DFT results

Within r²SCAN+rVV10, the reaction Ru(dmbd)(CO)3 → Ru(CO)3* + dmbd* (Ru(dmbd)(CO)3 = tricarbonyl(2,3-dimethylbutadiene)ruthenium) on clean TiN(100) surface (simulation cell cross-section 1.16 nm²) (remark: not checked against measurements) is found to have a reaction energy from the separated reactants to the adsorbed products of -2.65 eV. The reaction O-H* + HfCp(NMe2)3 → O-Hf(C5H5)(NMe2)2* + HNMe2 (HfCp(NMe2)3 = (cyclopentadienyl)tris(dimethylamido)hafnium) at a full inhibitor layer of bis(dimethylamino)dimethylsilane (bound by SiMe2(NMe2)2 + H* → SiC4H12N* + C2H7N; 1.7 per nm²) on amorphous HfO₂ with 6.7 OH per 100 Å² of surface (simulation cell cross-section 1.19 nm²) was studied in r²SCAN+rVV10 (remark: not checked against measurements; a product has no bond to the surface, and might desorb; a surface atom is drawn up, over an unknown barrier; one patch of a glass that a learned potential made), where its reaction energy from the separated reactants to the adsorbed products equals 0.00 eV and its reaction energy including product desorption, relative to the separated reactants equals 0.33 eV. Within RPBE//r²SCAN+rVV10, the etch step (*Si)SiBr3 → *SiBr + SiBr2(g) (SiBr2 leaving; once the site has reacted with 2 HBr) on (100) silicon with a 2×1 dimer reconstruction and every dimer atom singly H-terminated (supercell cross-section 1.18 nm²) (remark: r2SCAN+rVV10 missed its lab check on desorption; may include the relief of strain in an etched pit) is found to have a rxn energy (to sep. products) of 0.49 eV and a desorption energy E_des of the volatile product of -0.18 eV. Within RPBE//rev-vdW-DF2, splitting of chemisorbed SiH₃N(CH₃)₂ into adsorbed SiH₂N(CH₃)₂ and a hydrogen adatom on Si-terminated Mo₃Si(110) (remark: not checked against measurements) is found to have a ΔrE for separately adsorbed species of 0.28 eV. Within RPBE//rev-vdW-DF2, the elementary step CH₂CNH* → CH₂CN* + H* on the Ni-terminated (100) surface of δ-Ni₂Si (axes b < a < c) (remark: not checked against measurements) is found to have a ΔrE for separately adsorbed species of -0.03 eV. the dissociation of adsorbed Al(CH₃)F into adsorbed AlF and CH₃ on the Al-terminated RuAl(100) surface was studied in RPBE//rev-vdW-DF2 (remark: this method puts whole depositions too far uphill), where its ΔrE for separately adsorbed species equals 0.41 eV. Within RPBE//rev-vdW-DF2, SiCl₂OCH(CH₂N(CH₃)₂)(CH₃)* → dmap* + SiCl₂* on Si-terminated NiSi₂(111) (dmap: 1-dimethylamino-2-propoxide) (remark: not checked against measurements) is found to have a ΔrE for separately adsorbed species of 0.04 eV. Within r²SCAN+rVV10, the reaction [C5H7O2]* + MoO2Cl2 → Cl* + [C5H7O2]MoO2Cl* at a full inhibitor layer of acetylacetone (enol) (bound by Hacac → C5H7O2* + ½ H2; 3.3 per nm²) on clean molybdenum (110) surface (simulation cell cross-section 1.54 nm²) (remark: not checked against measurements) is found to have a reaction energy from the separated reactants to the adsorbed products of -0.43 eV. the formation of AlH₂* and Me-amd* from AlH₂(Me-amd)* on the NiAl(110) surface terminated by aluminum and nickel (Me-amd: N,N'-dimethylacetamidinate) was studied in RPBE//rev-vdW-DF2 (remark: this method puts whole depositions too far uphill), where its ΔrE for separately adsorbed species equals 1.04 eV. The reaction HfCl4 → HfCl3* + Cl* at a full inhibitor layer of aniline (bound by aniline → aniline*; 1.8 per nm²) on clean platinum (111) surface (simulation cell cross-section 1.67 nm²) was studied in optB88-vdW//r²SCAN+rVV10 (remark: not checked against measurements), where its reaction energy from the separated reactants to the adsorbed products equals -1.79 eV. The reaction F* + HfCl4 → Cl* + HfFCl3 on non-crystalline Si₃N₄ with areal densities of 4.3 F and 4.3 NH per square nanometre (simulation cell cross-section 1.16 nm²) was studied in ωB97M-V//r²SCAN+rVV10 (remark: not checked against measurements; its edge-sharing tetrahedra may be unusually reactive; one patch of a glass that a learned potential made; the slab has a lower form), where its reaction energy from the separated reactants to the adsorbed products equals -0.76 eV, its reaction energy including product desorption, relative to the separated reactants equals 0.31 eV and its desorption energy E_des of the gas-phase product equals 1.08 eV. Within rev-vdW-DF2, the reaction Al(C2H5)3I* → Al(C2H5)3* + I* on Al-terminated Al3Ta(110) (remark: this method puts whole depositions too far uphill) is found to have a ΔrE for separately adsorbed species of -0.45 eV.